First-principles data

Crystal, Space group, Method, Maximum zone-center phonon frequency without the nonanalytic correction [cm⁻¹]
tetragonal samarium titanium germanide SmTiGe, P4/nmm, r2SCAN meta-GGA, 252